Calculated properties

Crystal  Space group  System  Method  Remark  Result
amorphous In-Zn-O with In:Zn = 1:2  -  O atom (bonded to 2 In and 2 Zn; to 2 In and 3 Zn without the defect; 3.20 Å from the defect) at an O vacancy holding one H (charge +1; as H on metal; the missing O was bonded to 2 In and 2 Zn; nearest metals Zn at 1.9 Å, In at 2.0 Å, Zn at 2.3 Å, In at 2.4 Å and Zn at 3.3 Å)  LAK on r2SCAN geometries  such values missed their lab check; a learned potential made the glass  oxygen-17 quadrupolar coupling C_Q 2.71 MHz
RuCp2 adsorbed on bare RuAl(110)  -  coverage 1.00 per nm², intact  vdW-DF2  the same calculation in r2SCAN+rVV10 missed its lab check; partly dissociated, with a bond stretched by over 18%; at best metastable, as a reacted form is lower in r2SCAN+rVV10  electronic adsorption energy ΔE_ads, exothermic negative -0.02 eV
amorphous In-Ga-O with In:Ga = 3:1  -  O atom (bonded to 2 In and 1 Ga; 3.62 Å from the defect) at interstitial H (charge -1; as H on metal; nearest metals In at 1.7 Å, In at 2.0 Å, In at 3.0 Å, In at 3.3 Å and In at 3.4 Å)  LAK on r2SCAN geometries  such values missed their lab check; a learned potential made the glass; usually not the lowest form at this charge  oxygen-17 quadrupolar coupling C_Q 4.96 MHz
amorphous Ga-Zn oxide (Ga:Zn = 1:2)  -  O atom (bonded to 1 Ga and 3 Zn at 1.85 to 2.10 Å) (the highest in coupling of 3 such), defect-free, quenched sample 7  LAK on r2SCAN geometries  such values missed their lab check; a learned potential made the glass  oxygen-17 quadrupolar coupling C_Q 2.65 MHz
amorphous In-Zn-O with In:Zn = 2:1  -  O atom (bonded to 2 In and 1 Zn; 3.33 Å from the defect) at an O vacancy (charge +2; the missing O was bonded to 2 In and 2 Zn; nearest metals Zn at 2.0 Å, In at 2.2 Å, Zn at 2.3 Å, In at 2.4 Å and In at 3.6 Å)  r²SCAN  such values missed their lab check; a learned potential made the glass; includes a lasting rearrangement of the glass  oxygen-17 quadrupolar coupling C_Q 4.50 MHz; η (EFG) 0.36
Cd-substituted SiGe (F-43m, 1.56% Cd occupancy on the Si site, 3.7×10²⁰ cm⁻³)  -  ordered alloy, periodic array of neutral dopants, at the undoped r2SCAN lattice, site symmetry -43m  r²SCAN  not checked against measurements  average distance from Cd to its nearest neighbors 2.540 Å; magnitude of the Cd off-centring from the lattice site 0.00 Å; avg. NN bond length of the replaced host atom (undoped) 2.402 Å
Ti3SiC2  P6_3/mmc  interstitial palladium (Pd_i) diffusion  r²SCAN  -  QTAIM (Bader) net atomic charge of Pd at the saddle point -1.41 e; Pd magnetic moment at the saddle point 0 μB; transition-state relaxation volume 13.9 Å3; d_min(Pd-Si) at the TS 2.24 Å; d_min(Pd-Ti) at the TS 2.47 Å
HfZrO4 (hafnium zirconium oxide)  Pc  (Ti_Hf + F_O) complex, polar orthorhombic phase, Hf and Zr in alternate (001) planes, charge +2, spin 1/2, on the O site with 1 Hf and 2 Zr at a mean 2.11 Å, about C1 symmetry, nucleus: Ti with 6 O at 1.88 to 2.11 Å and 1 F at 2.44 Å, part of the defect, 2.1 Å from the atom with the most spin  PBEsol on HSE06 geometries  transition-metal guests' couplings missed their lab check; much of the isotropic part may be the PAW potential's error; the orbital term is left out, and may be large  A_iso(⁴⁷Ti) 3.56 MHz
wurtzite AlN  P6_3mc  K_Al, charge -1, spin 1/2, about Cs symmetry, nucleus: Al with 4 N at 1.87 to 1.91 Å, 1.91 Å from the atom with the most spin  DD-PBE0 on HSE06 geometries  the isotropic part lacks core polarization  ²⁷Al isotropic hyperfine coupling constant -21.7 MHz; b(²⁷Al) = (A_∥ − A_iso)/2 0.81 MHz
amorphous HfO2/amorphous InGa3Zn2O8 heterostructure  -  O atom (bonded to 1 H at 0.97 Å and 2 Ga at 1.91 to 1.98 Å; bonded to the added H; 3.5 Å into the amorphous InGa3Zn2O8 from the interface) at an O vacancy with added 2 H (charge +2; 5.9 Å into the amorphous InGa3Zn2O8 from the interface) in a stack  r2SCAN ΔSCF on HSE06 geometries  atoms' shifts narrowly missed their lab check; one small model of the interface; includes a wider rearrangement of the stack; atoms move off their sites; the passivant doesn't stay bonded at the defect  O 1s core-level shift relative to the same atom in the defect-free structure 2.19 eV
quartz (SiO2)  P3_221  (Li_i + N_O) complex, charge -1, spin 1/2, about C1 symmetry, nucleus: Si with 4 O at 1.66 to 1.74 Å, with the most spin  HSE  this charge is never the stable one; the isotropic part lacks core polarization  ²⁹Si principal hyperfine coupling constant (smallest in magnitude) -927 MHz; intermediate-magnitude principal value of the ²⁹Si hyperfine tensor -935 MHz; ²⁹Si principal hyperfine coupling constant of largest magnitude -1045 MHz
amorphous InGaZnO4 (cooled at 270 K/ps)  -  O atom (of a hydroxyl; neighbours Ga at 1.93 Å (which has 4 O), In at 2.35 Å (6 O); H at 0.975 Å; 0.97 Å from the defect) at interstitial H (charge +1; as a hydroxyl; nearest metals Ga at 2.4 Å, In at 2.6 Å, In at 2.8 Å, Zn at 2.9 Å and Ga at 3.1 Å)  LAK with a full core hole on r2SCAN geometries  such values missed their lab check; a learned potential made the glass  O K-edge onset energy relative to that of the same atom in the defect-free cell 2.13 eV; change in oxygen K-edge X-ray absorption centroid energy from that of the same atom without the defect 1.16 eV
c-BN  -  (V_N + Be_B) complex, charge +1, spin 1/2, about C3v symmetry, nucleus: B with 4 N at 1.55 to 1.61 Å, 2.4 Å from the atom with the most spin, mean of 3 alike  DD-PBE0 on HSE06 geometries  -  isotropic ¹¹B hyperfine coupling constant 4.08 MHz; ¹¹B anisotropic hyperfine constant b (A∥ = a + 2b) 0.83 MHz; ¹¹B nuclear quadrupole coupling eQV_zz/h 0.71 MHz; local spin population from Voronoi analysis 0.006 electrons
zinc-blende SiC  -  Mo_Si, 3C polytype, charge +1, spin 1/2, about D2d symmetry  HSE  -  net unpaired spin on all carbon atoms combined 0.08 electrons; net unpaired spin on all molybdenum atoms combined 0.79 electrons; net unpaired spin on all silicon atoms combined 0.13 electrons
amorphous In-Zn-O with In:Zn = 1:3  -  O atom (of a hydroxyl; neighbours Zn at 1.99 Å (which has 4 O), In at 2.22 Å (4 O), Zn at 2.42 Å (5 O); H at 0.978 Å; 0.98 Å from the defect) at interstitial H (charge -1; as a hydroxyl; nearest metals Zn at 2.5 Å, In at 2.5 Å, Zn at 2.6 Å, In at 2.7 Å and Zn at 2.7 Å)  HSE06 on r2SCAN geometries  such values missed their lab check; a learned potential made the glass; it may ionize in a larger cell; metals trap two of the electrons, and in HSE06 such forms are almost never as stable as charge +1  oxygen-17 quadrupolar coupling C_Q -5.02 MHz; η (EFG) 0.70
amorphous Al2O3/amorphous InGaZn4O7 heterostructure  -  added N atom (bonded to 1 O at 1.54 Å and 3 Al at 1.89 to 1.96 Å; 5.3 Å into the amorphous Al2O3 from the interface) at an O vacancy with added N (charge +1; 5.3 Å into the amorphous Al2O3 from the interface) in a stack  r2SCAN ΔSCF on HSE06 geometries  atoms' shifts narrowly missed their lab check; one small model of the interface; a final state kept from drawing electrons into an empty level  core-level N 1s binding energy (on a scale that puts the mean O 1s line of the amorphous Al2O3 at 531 eV, calibrated to one measured line of each element) 399.07 eV
surface obtained by adding 18.2 H atoms per nm² to bare Cu(111)  -  recoil ejection of Cu from the surface, kick along the outward normal to the Cu atom, which has 9 Cu-Cu and 3 Cu-H bonds to the surface and lies 0.85 Å below the highest atom, 0.66 nm² cell at 0 K, one trajectory after a recoil of 5.688 eV  r2SCAN molecular dynamics  -  magnetization integrated over the atomic spheres of the Cu at 13.95 fs 0.00 μB; magnetization integrated over the atomic spheres of the Cu at 24.95 fs 0.00 μB; magnetization integrated over the atomic spheres of the Cu at 38.15 fs 0.00 μB; magnetization integrated over the atomic spheres of the Cu at 53.55 fs 0.00 μB; magnetization integrated over the atomic spheres of the Cu at 71.15 fs 0.00 μB; magnetization integrated over the atomic spheres of the Cu at 93.15 fs 0.00 μB
amorphous In-Ga-Zn oxide (In:Ga:Zn = 2:1:3)  -  O atom (neighbours Zn at 1.93 Å (which has 5 O), Zn at 2.02 Å (4 O), Zn at 2.09 Å (5 O), In at 2.17 Å (6 O)), defect-free, quenched sample 4, 1 eV broadening, energy scale calibrated to ZnO's measured peak  LAK with a full core hole on r2SCAN geometries  such values missed their lab check; a learned potential made the glass  oxygen K-edge photoabsorption onset (defined by σ reaching 0.25 Mb) 532.12 eV; centre of gravity of the oxygen K-edge X-ray absorption spectrum over 528–548 eV 538.22 eV; X-ray absorption peak energy E_p (O K edge, 1st of 3 peaks) 535.8 eV; O K-edge photoabsorption peak location (no. 2 of 3) 537.7 eV; energy position of peak 3 of 3 in the O K-edge absorption spectrum 543.4 eV
loss of one F atom from adsorbed Al(C2H5)2F to the surface, forming Al(C2H5)2* and F*, on Al-terminated Ni2Al3(10-11)  -  -  optB88-vdW//rev-vdW-DF2  this method puts whole depositions too far uphill  ΔE_r (each adsorbed species calculated separately) 0.17 eV
MoSe2 5-layer with stacking sequence AbA/BcB/CaC/BcB/CaC  -  sites lettered from the bottom, anions in capitals  r2SCAN+rVV10  -  interlayer spacing between layers 1 and 2 from the bottom (nearest atomic planes) 3.251 Å; interlayer spacing between layers 2 and 3 from the bottom (nearest atomic planes) 3.243 Å; interlayer spacing between layers 3 and 4 from the bottom (nearest atomic planes) 3.245 Å; interlayer spacing between layers 4 and 5 from the bottom (nearest atomic planes) 3.251 Å
SiO2 on (110) silicon  -  Si dangling bond (backed by two O and one Si) with added SH (charge 0; 2.1 Å into the amorphous SiO2 from the interface; nearest its centre are S at 0.8 Å, H at 1.2 Å and Si at 1.5 Å) in a stack  PBEsol on HSE06 geometries  atoms' shifts narrowly missed their lab check; one small model of the interface  initial-state O 1s binding energy shift due to the defect, for a single atom 3.9 Å from the defect centre 0.12 eV; mean initial-state O 1s core-electron binding energy shift (ΔCEBE) induced by the defect on 2 atoms lying 4.1 Å from its centre 0.05 eV; initial-state Si 2p binding energy shift due to the defect, for a single atom 4.3 Å from the defect centre 0.05 eV; initial-state O 1s binding energy shift due to the defect, for a single atom 4.9 Å from the defect centre 0.08 eV
amorphous Ga-Zn-O with Ga:Zn = 1:1  -  O atom (bonded to 1 Ga and 2 Zn at 1.84 to 1.92 Å), defect-free, quenched sample 6  r2SCAN with semicore states  such values missed their lab check; a learned potential made the glass  oxygen-17 quadrupolar coupling C_Q 5.03 MHz
zinc-blende GaAs  -  (H_i + Sn_Ga) complex, charge 0, atom: As with 3 Ga at 2.45 Å and 1 Sn at 2.83 Å, 2.8 Å from the defect  r²SCAN  -  As Bader charge q (ground state) -0.67 e; shift in the QTAIM atomic charge of As from its value in the defect-free crystal 0.00 e
reaction 5 TiCpCl3(g) + 7 SiH3N(CH3)2(g) → Ti5Si3(s) + 4 cyclo[CH(SiH3)CHCHCHCH](g) + CpH(g) + 7 CH3NCH2(g) + 15 HCl(g)  -  -  rev-vdW-DF2  this method missed its lab check, putting depositions too far uphill  E_elec(products) − E_elec(reactants) 27.84 eV; reaction Gibbs energy at 200 °C with all gaseous species at partial pressures of 1 bar 16.53 eV; reaction Gibbs energy at 300 °C with all gaseous species at partial pressures of 1 bar 14.48 eV; reaction Gibbs energy at 400 °C with all gaseous species at partial pressures of 1 bar 12.43 eV